PNCl2 (Pna21): theory against experiment

Density: calculated: rev-vdW-DF2 2.21 g/cm³ | measured: 2.22 g/cm³ (poly(phosphonitrile chloride), orthorhombic, crystal density)